Calculated properties

Ba2Pd4SnAs3 (space group P-4m2, No. 115) by DFT (r2SCAN) -> unscreened plasma energy of free electrons 3.95 eV, least unscreened plasma energy over polarisations 2.43 eV, lowest plasmon 12.40 eV, plasmonic quality −ε1/ε2 at 633 nm 0.68, sunlight absorbed by an opaque piece 43 %, daylight through a 10 nm film 55 %
V3PN (space group Cmcm) by DFT (r2SCAN) -> unscreened plasma energy of free electrons 3.63 eV, least unscreened plasma energy over polarisations 2.92 eV, lowest plasmon 22.31 eV, plasmonic quality −ε1/ε2 at 633 nm 0.31, sunlight absorbed by an opaque piece 36 %, daylight through a 10 nm film 21 %
Sr2MgNiSn6 (space group P-3m1, No. 164) by DFT (r2SCAN) -> unscreened plasma energy of free electrons 3.82 eV, least unscreened plasma energy over polarisations 3.08 eV, lowest plasmon 12.37 eV, plasmonic quality −ε1/ε2 at 633 nm 0.40, sunlight absorbed by an opaque piece 36 %, daylight through a 10 nm film 22 %
ordered YSe0.75S0.25 (space group Pm-3m, No. 221) by DFT (r2SCAN) -> unscreened plasma energy of free electrons 6.39 eV, lowest plasmon 2.86 eV, width of clear window above plasmon 0.00 eV, plasmonic quality −ε1/ε2 at 633 nm 3.2, sunlight absorbed by an opaque piece 26 %, daylight through a 10 nm film 79 %